When nickel on the rhodium site (site 2 of 2) in NbRh (Pmma, #51) (1 in 12) is calculated with BEEF-vdW (remark: doubtful: it includes the strain energy of another functional's geometry), the substitution energy is 0.58 eV.
We ran DFT-PBEsol on neutral oxygen at an interstitial site in FePd₂Au (P4/mmm, #123) (32-atom cell, from the pure elements) and found that its formation energy is 2.60 eV.
When the (110) surface of zircon-type ScVO₄ (7.2 Å film) is calculated with DFT-HSE06, the ionization potential is 8.73 eV.
We ran AM05 on zinc on the palladium site in La₂CoPdC (P4/mmm, #123) (1 in 6) and found that its density of states within about 0.4 eV of the Fermi level is 0.587 states/eV per atom.
We ran HISS on gold on the iron site in FePd₂Ni₅ (Pbam, #55) (1 in 4) and found that its density of states within about 0.4 eV of the Fermi level is 0.208 states/eV per atom, its spin polarisation near the Fermi level is -16.41 %, its net spin moment of the cell is 31.03 μB and its largest spin moment on one atom is 3.515 μB.
We ran DFT-r2SCAN on the (11-20) surface of TaNbC2 (R3m) (9.3 Å film) and found that its mean distance to the nearest neighbour is 2.118 Å, its distance between the film's outermost nuclei is 7.806 Å and its shortest distance between two atoms is 2.049 Å.
When a neutral Bi interstitial in Ge3Bi2S6 (R3m) (33-atom cell) is calculated with rVV10, the density of states within about 0.4 eV of the Fermi level is 0.190 states/eV per atom.
When the (110) surface of zinc-blende CdSe (6.5 Å film) is calculated with r2SCAN+rVV10, the calculated band gap is 1.83 eV. Experimentally, bulk CdSe (sphalerite, F-43m) has a band gap of 1.7 eV (300 K, direct).
We ran DFT-HSE06 on a neutral missing rhodium atom in IrRh₂CoO₈ (Cmmm, #65) (24-atom cell) (remark: doubtful) and found that its net spin moment of the cell is 5 μB.
When a neutral Se-on-Al antisite in InAlSe3 (Cmc21) (30-atom cell) is calculated with r2SCAN+D3(BJ), the net spin moment of the cell is 1 μB and the largest spin moment on one atom is 0.318 μB.
We ran MACE-MPA-0 (machine-learned potential) on TiNbRh₆In₄ (I4/mmm, #139) (remark: doubtful: it relaxed to a cell whose proportions differ from the given one's by over 8%) and found that its transverse speed of sound in a polycrystal is 1.689 km/s and its elastic Debye temperature is 223.2 K.
We ran DFT-PBEsol on a (010)-cut slab of CaMgO₂ (about 9 Å thick, with Zn for the outermost Mg) and found that its mean distance to the nearest neighbour is 2.185 Å, its height between the outermost atoms is 6.996 Å and its distance from a replaced site to the nearest atom of the rest of the film is 2.131 Å.
When the (101) surface of MnCo5 (P4/mmm) (4.7 Å film) is calculated with PBEsol+SOC, the work function is 4.66 eV.
We ran DFT-r2SCAN on CaYPd4Al2 (P-6m2) and found that its formation energy is -0.89 eV per atom.
We ran HSE06+BSE on a sheet of PtTe2 (C2/m) (1 layer) and found that its binding energy of the lowest direct exciton is 0.338 eV and its energy of the lowest bright exciton is 1.127 eV.
When boron on the nitrogen site (site 4 of 4) in Ta₃Nb₄N₇ (I4/mmm, #139) (7.14% B) is calculated with DFT-r2SCAN, the lattice constant a is 3.095 Å, the lattice constant c is 31.58 Å, the mean distance from the doped site to its 6 nearest neighbours is 2.179 Å and the change in volume per atom is 0.878 %.